Simulation summary

Calculations on ZrHf3N (Cm, No. 8) with r2SCAN+rVV10, for the best-conducting or the mean polarisation (remark: above a zero of ε1 at 1.86 eV that is too damped to count) yield an energy ħω_pl of the lowest plasma resonance (highest-conductivity or mean polarisation) of 16.41 eV.
Calculations on ZnMg2N2 (I4/mmm, No. 139) with G0W0 with spin-orbit coupling yield a calculated energy band gap of 1.6 eV.
Calculations on the (11-21) surface of TlMgEr (P-62m, No. 189) with r2SCAN yield an E_surf of 1.1 J m-2.
Calculations on FeCu2GeS4 (I-42m, No. 121) with r2SCAN (remark: without scattering by spins) yield a κL along a at room temperature (BTE, r2SCAN) of 9.41 W/m-K, a phonon thermal conductivity along b at room temperature from r²SCAN Boltzmann transport calculations of 9.41 W/m-K, a κph ∥ c (300 K, BTE, r2SCAN) of 9.06 W/m-K, a κL (avg., isotopically pure, 300 K, r2SCAN-BTE) of 9.38 W/m-K and a LTC in the direction of easiest heat flow at room temperature from the phonon Boltzmann equation at the r2SCAN level of 9.41 W/m-K.
Calculations on V2Ni2O7 (P21/c, No. 14) with r2SCAN (remark: without scattering by spins) yield a κL along a at room temperature (BTE, r2SCAN) of 8.01 W/m-K, a phonon thermal conductivity along b at room temperature from r²SCAN Boltzmann transport calculations of 9.44 W/m-K, a κph ∥ c (300 K, BTE, r2SCAN) of 8.94 W/m-K, a κL (avg., isotopically pure, 300 K, r2SCAN-BTE) of 8.90 W/m-K and a LTC in the direction of easiest heat flow at room temperature from the phonon Boltzmann equation at the r2SCAN level of 9.44 W/m-K.
Calculations on PbHo2C (P63/mmc, No. 194) with r2SCAN yield a volume of 22 A^3/atom.
With strained cells' stresses (r2SCAN), we obtain for LiBC4N4 (P-43m, No. 215) a longitudinal (P-wave) modulus fed into AMSET of 37 GPa.
With r2SCAN, we obtain for Ga3ZnLa (I4mm, No. 107) a magnetic moment of 0.0 μB per atom.
With r2SCAN, from the Fermi surface, we obtain for CuPd4 (I4/mmm, No. 139) a mean plasma energy ħω_p of 5.94 eV.
With GW (G₀W₀@r2SCAN), we obtain for niningerite (MgS) (start: r²SCAN) a calculated energy band gap of 4.8 eV.
With linear response in r2SCAN, we obtain for Al3Sc4Li (Im-3m, No. 229) (spin-orbit: if heavy) a λ of 0.25.
With r2SCAN, we obtain for the (110) surface of β-PbTeO3 an E_surf of 0.4 J m-2.